Formula, Symmetry, Case, Functional, Remark, Energy per atom referenced to the I41/amd structure [meV/atom]
SnSi2, P6/mmm, -, GGA-PBE, doubtful: it includes the strain energy of another functional's geometry, 150.6
MgSc2S4, Fd-3m, started as Fd-3m, GGA-PBEsol, -, 0.110
wurtzite ClCu, -, -, MS2, doubtful: it includes the strain energy of another functional's geometry, 46.06
orthorhombic H2O, C2221, -, rev-vdW-DF2, -, 16.89
orthorhombic In2S3, Imm2, -, PET-MAD-S 1.6 (machine-learned potential), -, 50.41
AuBr, P42/ncm, -, PBE+D3(BJ), -, -20.00
rhombohedral LaNaS2, R-3m, -, PBE+D3, doubtful: it includes the strain energy of another functional's geometry, 13.65